amorphous Si3N4 with 4.3 NH2 and 4.3 NH per nm², reaction [C2H3O2]* + HfCpCl3 → Cl* + [C2H3O2]Hf(C5H5)Cl2 (HfCpCl3 = trichloro(cyclopentadienyl)hafnium) at a full inhibitor layer of acetic acid (bound by AcOH + NH2* → C2H3O2* + NH3; 4.3 per nm²), less one molecule per cell,, 1.16 nm² cell, gas at 10 Pa
functional: transition-state theory on optB88-vdW//r2SCAN+rVV10
remark: not checked against measurements; its edge-sharing tetrahedra may be unusually reactive; one patch of a glass that a learned potential made; the slab has a lower form; with estimated vibrations
log10(k/s⁻¹) from the adsorbed state at 250 °C: -6.4

pristine (100) surface of TiN, reaction Mo(PhEt)2 → Mo(PhEt)* + PhEt* (Mo(PhEt)2 = bis(ethylbenzene)molybdenum) at a full inhibitor layer of butanethiol (bound by BuSH → C4H9S* + ½ H2; 5.6 per nm²), 1.78 nm² supercell, gas pressure 10 Pa
functional: transition-state theory on rev-vdW-DF2//r2SCAN+rVV10
remark: not checked against measurements; a structure isn't fully relaxed; from a constrained structure, not a true saddle; its electronic state is in doubt; the inhibitors move aside, over an unknown barrier; the reference layer relaxed to a lower form; with estimated vibrations
log10(k/s⁻¹) from the adsorbed state at 250 °C: -83.5